Formula, Symmetry, Functional, Result
intermetallic Ni5Ir, "C2/m, No. 12", r2SCAN meta-GGA, C11 377 GPa; C12 188 GPa; C13 145 GPa; C22 325 GPa; C23 186 GPa; C33 386 GPa
Th3PN3, R-3, r2SCAN meta-GGA, n(Th 6d) per atom summed over filled states 2.0; normalized first moment of the occupied Th 6d projected density of states about the VBM -2.76 eV; n(Th 5f) per atom summed over filled states 0.6; normalized first moment of the occupied Th 5f projected density of states about the VBM -1.50 eV; n(P 3p) per atom summed over filled states 3.9; normalized first moment of the occupied P 3p projected density of states about the VBM -0.96 eV